Simulation summary

crystal & system & theory & remark & result \\
\hline
amorphous Si3N4 with 4.3 NH2 and 4.3 NH per nm² & reaction N-H* + SiH3Cl → N-SiH2Cl* + H2, 1.16 nm² cell, gas at 10 Pa & transition-state theory on optB88-vdW//r2SCAN+rVV10 & r2SCAN+rVV10 missed its lab check on sticking probabilities; its edge-sharing tetrahedra may be unusually reactive; one patch of a glass that a learned potential made; other bonds change too; the slab has a lower form; with estimated vibrations & log10 of the rate constant of the reaction from the adsorbed state in s⁻¹ (250 °C) -1.2 \\
amorphous SiO2 with 4.1 OH per nm² & reaction O-H* + MoF6 → O-MoF5* + HF at a full inhibitor layer of trimethoxy(propyl)silane (bound by Si(nPr)(OMe)3 + H* → SiC5H13O2* + CH4O; 2.8 per nm²), 1.45 nm² cell, gas at 10 Pa & transition-state theory on HSE06-D3(BJ)//r2SCAN+rVV10 & not checked against measurements; one patch of a glass that a learned potential made; the slab has a lower form; with estimated vibrations & log10 of the rate constant of the reaction from the adsorbed state in s⁻¹ (400 °C) -6.6 \\